Within r²SCAN, I:CdS in the wurtzite (P6₃mc) phase at [I] = 1.2×10²¹ cm⁻³ (6.25% of the S sites) (neutral dopants periodically arranged on sites of 3m symmetry, undoped lattice constants from r2SCAN+rVV10) (remark: not checked against measurements) is found to have a mean radius R_1 of the first coordination shell of I of 2.930 Å, a smallest first-neighbour distance around iodine of 2.909 Å, a longest I nearest-neighbor bond length of 2.992 Å, an off-site displacement of the iodine atom of 0.09 Å and an average nearest-neighbor distance of the replaced atom in the undoped crystal of 2.534 Å.